DFT results

wurtzite GaN, Sn_Ga-Fe_Ga pair, charge 0, spin 2, about Cs symmetry, nucleus: Ga with 4 N at 1.91 to 1.96 Å, 3.13 Å from the atom with the most spin, mean of 2 alike / PBEsol on HSE06 geometries (remark: the isotropic part lacks core polarization) / ⁶⁹Ga isotropic hyperfine coupling: 14.4 MHz / Ga-69 dipolar hyperfine constant A_dip (A∥ = A_iso + 2A_dip): 0.87 MHz